Simulation summary

## Mn₂Fe₂N (P4/mmm)
DFT (LDA) results
remark: doubtful: it includes the strain energy of another functional's geometry
energy relative to the composition-weighted average of Mn₄N and Fe₄N in their Pm-3m forms: -48.83 meV/atom